Simulation summary

Crystal, Space group, Case, Theory, Result
monoclinic HfO2, P21/c, "Nb–Si defect pair (NbHf–SiHf), defect charge 0, electron spin 1/2, point symmetry ~C1", DD-PBE0 on HSE06 geometries, net spin on all the Hf atoms 0.04 electrons; net spin on all the Nb atoms 0.76 electrons; net spin on all the O atoms 0.19 electrons; net spin on all the Si atoms 0.00 electrons
ordered Hf0.5Zr0.5O2, Pc, "W–vacancy defect pair (WHf–VO), polar orthorhombic phase, Hf and Zr in alternate (001) planes, charge 0, spin 1, on the O site with 2 Hf and 2 Zr at a mean 2.19 Å, about C1 symmetry", PBEsol on HSE06 geometries, net spin on all the Hf atoms 0.04 electrons; net spin on all the O atoms 0.44 electrons; net spin on all the W atoms 1.41 electrons; net spin on all the Zr atoms 0.10 electrons